{"formula": "interstitial B at the coincidence interface of B20 CoSi(001) with Ru(0001)", "case": "most stable site, one solute atom per 0.96 nm², matched at 5:15 surface cells, rotated by 11.6°, Ru strained by 2.5% and -1.4%", "xc": "r2SCAN", "remark": "an idealized interface, with no sites tried inside the Ru; r2SCAN probably overstates its magnetism; the host has moments that may be an artifact; the interface was relaxed in a higher electronic state", "d_min(B-Co) at the B solute [Å]": 1.95, "d_min(B-Ru) at the B solute [Å]": 2.03, "d_min(B-Si) at the B solute [Å]": 2.25, "Bader partial charge of the B impurity atom [e]": -0.25, "V_Vor(B solute) [Å³]": 8.9}